Calculated properties

formula; case; theory; remark; enthalpy change of the reaction at 298 K [eV]
reaction MoO2I2(g) + 2 NH3(g) → Mo(s) + N2(g) + 2 H2O(g) + 2 HI(g); -; CCSD(T) with measured sublimation enthalpies; -; 0.45
reaction Ru(C6H6)(tmm)(g) + 10/3 HCHO(g) → Ru(s) + 5 C2H2(g) + 10/3 CO(g) + 13/3 H2(g); tmm: trimethylenemethane; ωB97M(2) with measured sublimation enthalpies; the same calculation in ωB97M-V missed its lab check; 9.58
the reaction Rh(EtCp)(chd)(g) + 39/2 O3(g) → Rh(s) + C6H6(g) + 7 CO2(g) + 39/2 O2(g) + 11/2 H2O(g); chd: 1,3-cyclohexadiene; CCSD(T) with measured sublimation enthalpies; -; -72.51